According to HSE06, YBaTe2F (P4/mmm, tetragonal) has a theoretical minimum direct energy gap of 1.49 eV, a theoretical band gap with SOC of 1.46 eV and a theoretical direct gap Eg,dir with spin-orbit coupling included of 1.46 eV. At the HSE06 level, C36H30As2N2O4Pd (P-1, triclinic) shows a theoretical minimum direct energy gap of 3.95 eV and a theoretical band gap with SOC of 3.83 eV. According to r2SCAN+rVV10, EuRbSb (P4/nmm, tetragonal) has a theoretical minimum direct energy gap of 0.28 eV and a theoretical band gap with SOC of 0.07 eV. At the HSE06 level, CoAs2O4 (P4_2/m, tetragonal) shows a theoretical minimum direct energy gap of 3.79 eV.